DFT results

| crystal | space group | system | method | remark | result | observed |
|---|---|---|---|---|---|---|
| SrHfSiO5 | C2/c | - | HSE | - | calculated Eg (direct) 6.56 eV | - |
| Sr5N3 | C2/m, no. 12 | (1 0 0)-oriented surface | the study of adsorption in HSE06 (starting from r2SCAN+rVV10's structures) | - | energy of hydrogen adsorption with the Heyd–Scuseria–Ernzerhof (HSE06) functional -1.51 eV | - |
| Nb2C | Fd-3m, no. 227 | - | r²SCAN | - | ρ 7.73 g/cm3; energy of cohesion 7.29 eV per atom; DOS at EF 0.968 per eV per atom | Nb2C (hexagonal, P63/mmc): cohesive energy 8.1 eV per atom (atomization energy from thermochemical data at 298 K); Nb2C (orthorhombic): density 7.85 g/cm³ (theoretical (fully dense)) |
| YCuSe2 | P3m1, no. 156 | - | an optimally tuned hybrid (PBE-based) | - | short-range HFX fraction αSR (tuned) 33.9 %; Wannier spread Ω of the orbital used for tuning 2.60 Å² | - |
| Sr3V2O8 | R-3c, no. 167 | - | r²SCAN | - | enthalpy of formation -3.13 eV per atom | - |
| Ba6Hf5TiO18 | Amm2, no. 38 | (1 1 1)-oriented surface | r²SCAN | - | specific surface energy 1.38 J/m^2 | - |
| Cs4TlPb2BiF12 | P21/m | - | HSE | - | enthalpy of formation -2.49 eV per atom | - |
| Sr3PtZr2O9 | P21/c | - | r²SCAN | - | net magnetization 0.00 μB/atom | - |
| Fe2SiB2 | P4/mbm, no. 127 | - | r²SCAN | - | enthalpy of formation -0.11 eV per atom | - |
| MgSc2ZrO6 | Ibca, no. 73 | - | r²SCAN | - | enthalpy of formation -3.61 eV per atom | - |
| Sc6Ta3C8 | P-31m, no. 162 | - | r²SCAN | - | calculated energy band gap 0.00 eV | - |
| ordered MgIn0.2Al1.8Te4 | I-4, no. 82 | (1 1 0)-oriented surface | r2SCAN+rVV10 | may be polar | specific surface energy 0.61 J/m^2 | - |
| BaZrSe3 | Pnma | - | r2SCAN+rVV10 | - | ρ 5.64 g/cm3; energy above the lowest-energy combination of other phases -38 meV/atom; energy of cohesion 5.21 eV per atom | - |
| SiB12C2 | Cm | (201) surface | r²SCAN | may be polar | specific surface energy 3.20 J/m^2 | - |
| Te2Se | P63mc | - | rev-vdW-DF2 | - | net magnetization 0.00 μB/atom | - |
| Rh3GaSb | P4/nmm, no. 129 | compare: mixture | BEEF-vdW | - | E_f (BEEF-vdW) -0.435 eV per atom; BEEF-vdW ensemble standard deviation of the formation energy 0.107 eV per atom; spread in the energy relative to the mixture of competing phases 24 meV/atom; share of ensemble functionals that energetically favor it over the mixture of competing phases 21 % | - |
| PbMg3Ti4O12 | Im-3, no. 204 | - | r²SCAN | - | volume 10.5 Å3/atom | - |
| CsScO2 | P63/mmc, no. 194 | - | HSE | - | calculated Eg (direct) 4.39 eV; calculated band gap with SOC 3.79 eV | - |
| Pd5Pb3 | C2/c, no. 15 | (2 2 -1)-oriented surface | r²SCAN | - | specific surface energy 0.89 J/m^2 | - |
| PbZn7Al16O32 | P-43m | - | r²SCAN | - | volume 9.7 Å3/atom | - |
| Sr7PbCu16O24 | Pmmm, no. 47 | - | HSE06, on the structure from r2SCAN+U, of the electrons alone, at long wavelengths | - | index of refraction (n) 2.180; double refraction 0.567 | - |
| CdGa4O7 | C2/c, no. 15 | - | r²SCAN | - | shear modulus of elasticity 38 GPa; E 105 GPa | - |
| RaBON | R-3c | - | r2SCAN+D4 | - | ρ 6.89 g/cm3; energy above the lowest-energy combination of other phases 20 meV/atom | - |
| CuH2S4 | C2/m, no. 12 | - | r2SCAN+rVV10 | - | volume 16.4 Å3/atom | - |
| La3InO6 | R-3, no. 148 | - | r2SCAN, of the electrons alone, at long wavelengths | - | double refraction 0.037; index of refraction (n) 2.011 | - |
| RbNi2AlO6 | R-3 | - | r2SCAN+U | - | volume 13.6 Å3/atom | - |
| Ba2Pd6Si | R-3m, no. 166 | (11-20)-oriented surface | r²SCAN | - | specific surface energy 0.92 J/m^2 | - |
| BaSrCuSF3 | P4/nmm, no. 129 | - | the study of doping limits (r2SCAN, against HSE06's band edges) | - | n-type doping limit below the conduction band minimum 2.08 eV | - |
| Pb4Ru4O13 | F-43m, no. 216 | element: O | the filling of voids (a learned potential's choice of filling) | - | number of O atoms inserted per formula unit 1 | - |
| Sr3Sc4O9 | R3 | (02-27) surface | r²SCAN | - | specific surface energy 1.23 J/m^2 | - |
| LiCu3Si2O6 | C2/m, no. 12 | - | HSE | - | calculated Eg (direct) 3.27 eV; ρ 5.19 g/cm3; energy above the lowest-energy combination of other phases 69 meV/atom | - |
| Rb2CuTaTe2Se2 | C2/c, no. 15 | - | r2SCAN+rVV10 | - | ρ 5.13 g/cm3; energy above the lowest-energy combination of other phases 11 meV/atom; energy of cohesion 4.00 eV per atom | - |